## SrLa2Sn2 (P4/mbm)
vdW-DF-cx results
electronic DOS in a window of about ±0.4 eV centered on the Fermi energy: 0.807 states/eV per atom

## Pd3AuBi2Sb6 (R-3, rhombohedral)
LDA (VWN) results
electronic DOS in a window of about ±0.4 eV centered on the Fermi energy: 0.424 states/eV per atom

## Ta4NbV3W4Mo4 (Amm2, orthorhombic)
r2SCAN results
electronic DOS in a window of about ±0.4 eV centered on the Fermi energy: 0.768 states/eV per atom
mixing energy relative to TaNbWMo and TaVWMo in the Cmmm structure: 7.289 meV/atom

## HfZr3WC5 (R3m)
HSE06 results
remark: doubtful: the cells may differ in a second way, such as a distortion that only some of them made, so their differences needn't come from the stated change
electronic DOS in a window of about ±0.4 eV centered on the Fermi energy: 0.166 states/eV per atom

## SrPdSb(11-20) surface (P63/mmc, hexagonal), 9.0 Å slab
HSE06 results
electronic DOS in a window of about ±0.4 eV centered on the Fermi energy: 0.533 states/eV per atom

## CaNbO3 (R3c, rhombohedral), point defect Na_Ca, on 1 of 6 sublattice sites
HSE06 results
electronic DOS in a window of about ±0.4 eV centered on the Fermi energy: 0.231 states/eV per atom

## plutonium dihydride (Fm-3m, cubic)
r2SCAN-L results
remark: not the ground state
electronic DOS in a window of about ±0.4 eV centered on the Fermi energy: 1.108 states/eV per atom
spin polarization near the Fermi level: 74.77 %
largest atomic spin magnetic moment: 5.153 μ_B

## AlB2-type niobium diboride, point defect La_Nb, on 1 of 8 sublattice sites
r2SCAN+SOC results
electronic DOS in a window of about ±0.4 eV centered on the Fermi energy: 0.337 states/eV per atom

## Sc3RuRh2Ga3 (P-62m, hexagonal), neutral point defect v_Sc, 27 atoms per supercell
HSE06 results
electronic DOS in a window of about ±0.4 eV centered on the Fermi energy: 0.513 states/eV per atom

## Ta2VCr (P4/mmm, tetragonal)
HSE06 results
electronic DOS in a window of about ±0.4 eV centered on the Fermi energy: 1.055 states/eV per atom
mixing energy relative to V3Cr and Ta3Cr in the P4/mmm structure: 16.32 meV/atom

## In8GaSn6 (R-3, rhombohedral)
PBEsol results
electronic DOS in a window of about ±0.4 eV centered on the Fermi energy: 0.463 states/eV per atom
elastic modulus C11: 36.40 GPa
elastic modulus C12: 32.00 GPa
elastic modulus C13: 47.42 GPa
elastic modulus C33: 57.78 GPa
elastic modulus C44: 1.44 GPa

## B3N2As (P3m1, trigonal)
HSE06 results
electronic DOS in a window of about ±0.4 eV centered on the Fermi energy: 0.058 states/eV per atom

## CaMgScIn (F-43m, cubic), point defect Y_Sc, on 1 of 8 sublattice sites
r2SCAN+rVV10 results
electronic DOS in a window of about ±0.4 eV centered on the Fermi energy: 0.596 states/eV per atom

## Sc2RhGeSi (C2/m, monoclinic), neutral point defect v_Sc (6-fold site), 30 atoms per supercell
r2SCAN results
electronic DOS in a window of about ±0.4 eV centered on the Fermi energy: 0.485 states/eV per atom

## Pt3Cu2Al3 (P4mm), neutral Cu vacancy (next to 4 Al and 8 Pt), 32-atom cell
PBEsol results
electronic DOS in a window of about ±0.4 eV centered on the Fermi energy: 0.380 states/eV per atom

## La2Zn2Al3 (P21/m), neutral Zn vacancy, 28-atom cell
LDA results
electronic DOS in a window of about ±0.4 eV centered on the Fermi energy: 0.686 states/eV per atom

## TiWSi (Pnma, orthorhombic), neutral point defect Si_W, 24 atoms per supercell
PBEsol results
electronic DOS in a window of about ±0.4 eV centered on the Fermi energy: 0.473 states/eV per atom

## Pt6Al5In3Si (R3, rhombohedral)
r2SCAN+SOC results
electronic DOS in a window of about ±0.4 eV centered on the Fermi energy: 0.182 states/eV per atom
mixing energy relative to Pt6In8Si and Pt6Al8Si in the R-3 structure: 59.59 meV/atom

## Ag4GeSb3Te8 (R-3m, rhombohedral), point defect P_Te (next to 3 Ag and 3 Sb), on 1 of 16 sublattice sites
r2SCAN results
electronic DOS in a window of about ±0.4 eV centered on the Fermi energy: 0.291 states/eV per atom

## distrontium cuprate (Immm, orthorhombic), point defect C_O (next to 2 Cu), 6.67% C doping
HSE06 results
electronic DOS in a window of about ±0.4 eV centered on the Fermi energy: 0.146 states/eV per atom

## Hf4AlP (P4/mcc, tetragonal)
PBEsol results
electronic DOS in a window of about ±0.4 eV centered on the Fermi energy: 0.615 states/eV per atom

## tricopper silicide (Pmmn, orthorhombic), point defect Ag_Cu (site 1 of 2), on 1 of 24 sublattice sites
HSE12 results
electronic DOS in a window of about ±0.4 eV centered on the Fermi energy: 0.202 states/eV per atom

## Sn3Se4 (R-3m, rhombohedral), neutral point defect v_Sn (site 1 of 2), 28 atoms per supercell
r2SCAN+rVV10 results
electronic DOS in a window of about ±0.4 eV centered on the Fermi energy: 0.393 states/eV per atom

## Ba2Ir2SnSi (P4mm, tetragonal), neutral point defect v_Ir, 24 atoms per supercell
OFR2 results
electronic DOS in a window of about ±0.4 eV centered on the Fermi energy: 0.606 states/eV per atom